First-principles data

At the PBEsol level, Hf3Ru2 [P-3, no. 147] shows a density of states within about 0.4 eV of the Fermi level of 0.836 states/eV per atom.

At the vdW-DF-C09 level, a neutral vacant strontium site in Si2Sr [R-3m, no. 166] (36-atom cell) shows a density of states within about 0.4 eV of the Fermi level of 0.205 states/eV per atom.

According to WC, AlRuTi2 [P4/mmm, no. 123] (remark: doubtful: the average over energy may be far from the value at the Fermi level itself, and can even change the other way) has a density of states within about 0.4 eV of the Fermi level of 0.807 states/eV per atom.

According to LDA, P substituting for S (next to 3 Cr and 1 Cu) in CuCr4FeS8 [F-43m] (6.25% P) (remark: not the ground state) has a density of states within about 0.4 eV of the Fermi level of 0.653 states/eV per atom, a spin polarisation near the Fermi level of -7.94 %, a net spin moment of the cell of 26.72 μB and a largest spin moment on one atom of 2.833 μB.

According to PBE+D3(BJ), Mo2Se3Te5W2 [Pm, no. 6] has a density of states within about 0.4 eV of the Fermi level of 0.302 states/eV per atom.

At the PBEsol level, a neutral germanium-on-silicon antisite defect in CGe3Si4 [P-42m, no. 111] (under -3% of biaxial strain in the (001) plane, 32-atom cell) shows a density of states within about 0.4 eV of the Fermi level of 0.133 states/eV per atom.

According to r2SCAN, MoNb [Cmm2, no. 35] has a density of states within about 0.4 eV of the Fermi level of 0.712 states/eV per atom.

At the r2SCAN level, In substituting for Ge (7-fold site) in NaGe5 [P-421m] (5% In) (remark: doubtful) shows a density of states within about 0.4 eV of the Fermi level of 0.183 states/eV per atom.